According to HSE06+SOC, GaAs0.5Sb0.5/AlAs0.5Sb0.5 on InP(001) has an electron barrier from the first layer into the second of 0.379 eV, a hole barrier from the first layer into the second of 0.446 eV, a calculated first layer's gap of 0.741 eV and a calculated second layer's gap of 1.566 eV.

At the r²SCAN level, a ScNi2/3C-SiC(100) stack shows an interface energy of 1.52 J/m².